InGaBAlAs4 [Pm, #6], lattice parameters set to InGaBAlP4 values; HSE12s; calculated band gap 0.73 eV